{"compound": "L10 NiCu", "method": "DFT-PBE", "mean Fermi velocity [10⁵ m/s]": 2.810}
{"compound": "Se", "space_group": "Pm-3m", "system": "(001) biaxial strain, ε = +2.4%", "method": "r2SCAN+D3(BJ)", "remark": "doubtful", "mean Fermi velocity [10⁵ m/s]": 15.64, "energy relative to the unstrained cell [meV/atom]": 12.42}